## alpha-quartz germanium(IV) oxide, Hf-for-Ge substitution adjacent to H in an interstitial position, charge 0, spin 1/2, about C1 symmetry, nucleus: Ge with 4 O at 1.76 to 2.18 Å, with the most spin
HSE results
remark: this charge is never the stable one
nuclear quadrupole coupling constant C_Q of ⁷³Ge: 25.0 MHz
quadrupole asymmetry parameter: 0.59
∫(ρ↑ − ρ↓) dV over the atom's Voronoi cell: 0.430 electrons
s-orbital spin population in the atom's PAW sphere: 0.157 electrons
integrated p spin density inside the atomic PAW sphere: 0.123 electrons
d contribution to the site's PAW-sphere spin magnetisation: 0.012 electrons